Simulation summary

At the r2SCAN level, MnFeCoGe [F-43m] shows a theoretical density of 8.82 g/cm³, an energy above the convex hull of competing phases of 129 meV/atom, a cohesive energy per atom of 4.20 eV/atom and a density of states at the Fermi level of 0.48 per eV per atom. According to r2SCAN, LiMnC [Pbcm] has an atomic volume of 10.7 Å3/atom. According to r2SCAN, Ga2MoAs4 [#187] has a formation enthalpy of -0.17 eV/atom. At the r2SCAN level, Sn4Ga3Ni3 [#229] shows a theoretical density of 7.87 g/cm³, an energy above the convex hull of competing phases of 236 meV/atom, a cohesive energy per atom of 3.57 eV/atom and a density of states at the Fermi level of 0.47 per eV per atom. At the r2SCAN level, Mg2Yb3Si3 [#63] shows an atomic volume of 22.0 Å3/atom. According to r²SCAN+rVV10, Ta2FeS6 [#2] (spin-paired calculation) has a formation enthalpy of -0.96 eV/atom. According to r²SCAN+rVV10, NiBiO2F [#74] has a formation enthalpy of -1.65 eV/atom. According to r²SCAN+U, Mg3VO4 [R-3m] has an atomic volume of 9.5 Å3/atom. According to r2SCAN, Al2Ba2Te5 [#7] has a computed electronic band gap of 2.01 eV. According to r2SCAN, HfIn2O5 [#2] has a theoretical density of 8.17 g/cm³, an energy above the convex hull of competing phases of 64 meV/atom and a cohesive energy per atom of 5.69 eV/atom. At the HSE06 level, Sn4Cs10Te3 [#121] shows a computed smallest direct gap of 1.84 eV. At the r2SCAN level, Sr6O14 [#12] shows an atomic volume of 14.4 Å3/atom. At the PBEsol+DMFT at 750 K with U = 6.1 eV, J = 0.8 eV and a fixed double counting level, BaLaV4As4 [P4/mmm] (u: 6.1, j: 0.8, double counting: fixed, bands: pbesol, kelvin: 750) shows a magnetic-ion PDOS normalized to the total DOS at the poorer DMFT gap edge (0 when the gap is absent or determined by a wide band) of 0.00 %. At the r²SCAN+U level, 1T-MnO2 [#164] shows a theoretical density of 4.33 g/cm³. When MnO2 (pyrolusite, P42/mnm) is measured, the density is 5.233 g/cm³. According to r2SCAN, Au2Ta [#191] has an atomic volume of 17.1 Å3/atom. According to r2SCAN, CaCo2AlSi2 [Cmcm] has a shear modulus of 91 GPa and an E of 218 GPa.